First-principles data

compound & space group & case & functional & remark & result \\
\hline
bare NiAl(110) surface & - & ordered monolayer of the carboxylic acid C12H24O3 (R-COOH → RCOO* + ½ H2, R = 11-hydroxyundecyl) & r2SCAN+rVV10 on rev-vdW-DF2 geometries & not checked against measurements; a small difference, which magnifies errors & reaction energy per added molecule (on going from 3.46 to 4.33 per nm², negative if favourable) -2.5 eV \\
wurtzite gallium mononitride & P63mc & lithium-on-gallium substitution next to a magnesium-on-gallium substitution, M_tot = 1 μ_B at q = 0, M_tot = 2 μ_B at q = -1, metastable state at q = -1 & HSE06 + one-dimensional multiphonon theory & from an extrapolated curve; other routes probably dominate; such values missed their lab check badly, and real capture can be far faster & direct multiphonon capture cross-section at 300 K (hole capture at charge -1) 6.9e-23 cm²; direct multiphonon capture cross-section at 150 K (hole capture at charge -1) 3.3e-24 cm²; direct multiphonon capture cross-section at 450 K (hole capture at charge -1) 1.3e-21 cm²; direct multiphonon capture coefficient at 300 K (hole capture at charge -1) 6.9e-16 cm³/s; activation energy of the capture cross-section near 300 K (hole capture at charge -1) 0.16 eV \\